DFT results

| compound | space group | case | method | E_surf [J/m^2] |
|---|---|---|---|---|
| Hf4GaC3 | #194 | (0001) face | r²SCAN | 2.3 |